Zn3CdSiO6 (R3m, #160); r²SCAN+D3(BJ); effective mass of electrons 0.22 mₑ
Cu2HgSiS4 (Pc); WC (remark: doubtful: it includes the strain energy of another functional's geometry); heat of formation -0.4 eV atom⁻¹
Hg2Mg2SSe3 (P3m1, #156); GGA-PBEsol; C33 78.24 GPa; C44 11.87 GPa; Poisson's ratio (Voigt–Reuss–Hill average) 0.373; vL (polycrystal) 3.539 km s⁻¹; shear sound speed (polycrystalline) 1.591 km s⁻¹; elastic Debye temperature θD 178.9 K
Sb3Al2AsN2P2 (Cm, #8); HSE (remark: doubtful: it includes the strain energy of another functional's geometry); heat of formation 0.0 eV atom⁻¹
SnH (P-3m1); r²SCAN+rVV10; density ρ 4.328 g/cc; average distance from each atom to its closest neighbor 1.724 Å; a-axis length 4.661 Å; c lattice constant 4.883 Å; Sn-site bond distance averaged over the first neighbor shell 1.724 Å
SnIn2AgAu2 (P-4m2, #115), ε_biax = -1.5% in the (001) plane; rMS-RPBEl (remark: doubtful); E_strained − E_unstrained 1.494 meV per atom
In3LiP2Se2 (P-4m2, #115); OFR2; hole effective mass mh* harmonically averaged over directions 0.287 mₑ
Sn2MgCaO6 (R3, #146); r²SCAN; density ρ 5.395 g/cc; average distance from each atom to its closest neighbor 2.072 Å; a-axis length 5.404 Å; c lattice constant 14.52 Å; average distance between Ca and its 6 nearest neighbours 2.354 Å; average distance between Mg and its 6 nearest neighbours 2.153 Å
Li2GeTe3 (Imm2, #44); TASK; calculated band gap 0.5 eV
Ga3NiSr (I4mm, #107); HSE; V/N 19 Å³ per atom
Al2CuIr (Fm-3m, #225); PET-OMat-S (machine-learned potential); heat of formation -0.6 eV atom⁻¹
ZrTi2S4Se2 (P3m1, #156), ε_biax = -0.5% in the (0001) plane; HSE06+D3(BJ) (remark: doubtful); calculated band gap 0.4 eV